Formula, Space group, Method, Remark, Bulk modulus [GPa]
Ti3Mo, Amm2, PBEsol, -, 140
Y4HfZrP6, Cmmm, PBEsol, doubtful: it relaxed to a cell whose proportions differ from the given one's by over 8%, 110
Hf2GaBi3, P-4m2, PET-MAD-S 1.6 (machine-learned potential), -, 79
Bi3SbO2S4, Cm, MACE-MPA-0+D3(BJ) (machine-learned potential), -, 45
Zr2CuSn, P4/mmm, PBEsol, -, 117
RbCO3, R-3c, HISS, -, 15
TiMo2SiC4, P3m1, PBEsol, -, 210
Hf2VIrO8, Cmm2, PET-MAD-S 1.6 (machine-learned potential), -, 225
Na2TiF6, P-62m, PBEsol, -, 62
TiRu2RhAl2, Cmmm, PBEsol, -, 222
Ir4Cu3, R3, PBEsol, -, 279
BeHg4Se5, I-4, vdW-DF2, -, 38
HfZrIr4Ga2, Cmmm, PBEsol, -, 235
LaIrSiP, P4/nmm, PBEsol, -, 119
MgGa2SnN4, Pmm2, LDA, -, 161
Ba2SrPd6Sn3, C2/m, PBEsol, -, 60
NbWV4, F-43m, HSE06, -, 242
CdNSe2S, P-1, rVV10, -, 41
W2Re2TeSSe6, Pm, rVV10, -, 45
Cd4Hg2SSe5, P3m1, PBEsol, -, 53
Li2RhSb, F-43m, PBEsol, -, 92
ZrMoS4, R3m, GFN1-xTB (tight binding), doubtful: it relaxed to a cell whose proportions differ from the given one's by over 8%, 52
Sc2InY3N6, P-3m1, PET-OMAD-S+D3(BJ) (machine-learned potential), -, 184
Al5P2As3, Imm2, PBEsol, -, 78